Simulation summary

wurtzite AlN with Zn on 4.17% of the cation sites and Ta on 2.08% of the cation sites, stress-free, one quasi-random Al45Zn2TaN48 cell, single domain by r2SCAN+rVV10 (remark: not checked against measurements) → stiffness matrix element C11 392 GPa, stiffness matrix element C12 140 GPa, stiffness matrix element C13 110 GPa, stiffness matrix element C33 364 GPa, stiffness matrix element C44 116 GPa
wurtzite GaN doped with Ca on 6.25% of cation sites and charge-compensated by vacancies on 2.08% of the N sites, fully relaxed, single Ga45Ca3N47 SQS, single domain by DFT-LDA (remark: not checked against measurements) → stiffness matrix element C11 310 GPa, stiffness matrix element C12 122 GPa, stiffness matrix element C13 97 GPa, stiffness matrix element C33 336 GPa, stiffness matrix element C44 82 GPa
Ba-doped polar orthorhombic Hf0.5Zr0.5O2 (Pca2₁) with Ba on 3.12% of cation sites and charge-compensating vacancies on 1.56% of O sites, ε_biax = 0%, (111) film, one Zr16Hf15BaO63 SQS, monodomain, axes: 1 long, 3 along P (P = 0 in fluorite) by DFT-LDA (remark: not checked against measurements) → stiffness matrix element C11 394 GPa, stiffness matrix element C22 368 GPa, stiffness matrix element C33 362 GPa, stiffness matrix element C23 123 GPa, stiffness matrix element C13 125 GPa, stiffness matrix element C12 155 GPa
Zn-Hf co-doped wurtzite GaN with 4.17% Zn and 4.17% Hf on the cation sites, fully relaxed, single Ga44Zn2Hf2N48 SQS, single domain by DFT-LDA (remark: not checked against measurements) → stiffness matrix element C11 348 GPa, stiffness matrix element C12 140 GPa, stiffness matrix element C13 107 GPa, stiffness matrix element C33 378 GPa, stiffness matrix element C44 90 GPa
Ca-Si co-doped wurtzite AlN with 8.33% Ca and 8.33% Si on the cation sites, single-domain (0001) epitaxial film, -3% biaxial strain, alloy modeled by one Al40Ca4Si4N48 SQS by r2SCAN+rVV10 (remark: not checked against measurements) → stiffness matrix element C11 404 GPa, stiffness matrix element C12 170 GPa, stiffness matrix element C13 117 GPa, stiffness matrix element C33 408 GPa, stiffness matrix element C44 89 GPa
titanium-doped Hf0.5Zr0.5O2 in the polar Pca2_1 phase, Ti on 6.25% of cation sites, ε_biax = +1%, (001) film, one Hf15Zr15Ti2O64 SQS, monodomain, axes: 1 long, 3 along P (P = 0 in fluorite) by r2SCAN+rVV10 (remark: not checked against measurements) → stiffness matrix element C11 266 GPa, stiffness matrix element C22 371 GPa, stiffness matrix element C33 362 GPa, stiffness matrix element C23 106 GPa, stiffness matrix element C13 63 GPa, stiffness matrix element C12 82 GPa
polar orthorhombic (Pca21) HfO2 with La on 6.25% of the cation sites and Ta on 6.25% of the cation sites, (001) film at -2% biaxial strain, one quasi-random Hf28La2Ta2O64 cell, single domain, axis 1 the long one and 3 along the polarization as counted from fluorite by r2SCAN meta-GGA (remark: not checked against measurements) → stiffness matrix element C11 432 GPa, stiffness matrix element C22 414 GPa, stiffness matrix element C33 418 GPa, stiffness matrix element C23 156 GPa, stiffness matrix element C13 140 GPa, stiffness matrix element C12 190 GPa
Al-doped polar orthorhombic Hf0.5Zr0.5O2 (Pca2₁) with Al on 6.25% of cation sites and charge-compensating vacancies on 1.56% of O sites, ε_biax = -3%, (001) film, one Hf15Zr15Al2O63 SQS, monodomain, axes: 1 long, 3 along P (P = 0 in fluorite) by r2SCAN+rVV10 (remark: not checked against measurements) → stiffness matrix element C11 446 GPa, stiffness matrix element C22 414 GPa, stiffness matrix element C33 447 GPa, stiffness matrix element C23 166 GPa, stiffness matrix element C13 137 GPa, stiffness matrix element C12 212 GPa
wurtzite AlN with Zn on 25% of the cation sites and Ti on 25% of the cation sites, stress-free, one quasi-random Al24Zn12Ti12N48 cell, single domain by HSE06 hybrid DFT (remark: not checked against measurements) → stiffness matrix element C11 313 GPa, stiffness matrix element C12 139 GPa, stiffness matrix element C13 124 GPa, stiffness matrix element C33 267 GPa, stiffness matrix element C44 89 GPa
orthorhombic Pca2_1 Hf0.5Zr0.5O2 with La and Y on 3.12% and 3.12% of the cation sites and compensating V_O on 1.56% of the O sites, at zero stress, single quasirandom Hf15Zr15LaYO63 supercell without domain walls, tensor axes: 1 long axis, 3 along P (P = 0 in fluorite) by r2SCAN meta-GGA (remark: not checked against measurements) → stiffness matrix element C11 353 GPa, stiffness matrix element C22 371 GPa, stiffness matrix element C33 373 GPa, stiffness matrix element C23 121 GPa, stiffness matrix element C13 105 GPa, stiffness matrix element C12 135 GPa
orthorhombic Pca2_1 ZrO2 with Al and Ce on 6.25% and 3.12% of the cation sites and compensating V_O on 1.56% of the O sites, at zero stress, single quasirandom Zr29Al2CeO63 supercell without domain walls, tensor axes: 1 long axis, 3 along P (P = 0 in fluorite) by r2SCAN+rVV10 (remark: not checked against measurements) → stiffness matrix element C11 330 GPa, stiffness matrix element C22 376 GPa, stiffness matrix element C33 365 GPa, stiffness matrix element C23 128 GPa, stiffness matrix element C13 108 GPa, stiffness matrix element C12 135 GPa
Ba-doped polar orthorhombic ZrO2 (Pca2₁) with Ba on 3.12% of cation sites and charge-compensating vacancies on 1.56% of O sites, ε_biax = +2%, (111) film, one Zr31BaO63 SQS, monodomain, axes: 1 long, 3 along P (P = 0 in fluorite) by DFT-LDA (remark: not checked against measurements) → stiffness matrix element C11 327 GPa, stiffness matrix element C22 348 GPa, stiffness matrix element C33 349 GPa, stiffness matrix element C23 113 GPa, stiffness matrix element C13 100 GPa, stiffness matrix element C12 124 GPa
B-doped wurtzite GaN with B on 4.17% of cation sites, single-domain (0001) epitaxial film, +2% biaxial strain, alloy modeled by one Ga46B2N48 SQS by r2SCAN+rVV10 (remark: not checked against measurements) → stiffness matrix element C11 336 GPa, stiffness matrix element C12 107 GPa, stiffness matrix element C13 92 GPa, stiffness matrix element C33 374 GPa, stiffness matrix element C44 103 GPa
polar o-phase (Pca21) Hf0.5Zr0.5O2 containing uncompensated O vacancies at a site concentration of 3.12%, at zero stress, single quasirandom Hf16Zr16O62 supercell without domain walls, tensor axes: 1 long axis, 3 along P (P = 0 in fluorite) by r2SCAN meta-GGA (remark: not checked against measurements) → stiffness matrix element C11 370 GPa, stiffness matrix element C22 386 GPa, stiffness matrix element C33 360 GPa, stiffness matrix element C23 123 GPa, stiffness matrix element C13 108 GPa, stiffness matrix element C12 146 GPa
In-doped polar orthorhombic ZrO2 (Pca2₁) with In on 6.25% of cation sites and charge-compensating vacancies on 1.56% of O sites, ε_biax = 0%, (111) film, one Zr30In2O63 SQS, monodomain, axes: 1 long, 3 along P (P = 0 in fluorite) by DFT-LDA (remark: not checked against measurements) → stiffness matrix element C11 381 GPa, stiffness matrix element C22 382 GPa, stiffness matrix element C33 376 GPa, stiffness matrix element C23 135 GPa, stiffness matrix element C13 129 GPa, stiffness matrix element C12 161 GPa
polar orthorhombic (Pca21) ZrO2 with Bi on 6.25% of the cation sites and compensating vacancies on 1.56% of the O sites, stress-free, one quasi-random Zr30Bi2O63 cell, single domain, axis 1 the long one and 3 along the polarization as counted from fluorite by r2SCAN+rVV10 (remark: not checked against measurements) → stiffness matrix element C11 342 GPa, stiffness matrix element C22 353 GPa, stiffness matrix element C33 352 GPa, stiffness matrix element C23 120 GPa, stiffness matrix element C13 104 GPa, stiffness matrix element C12 133 GPa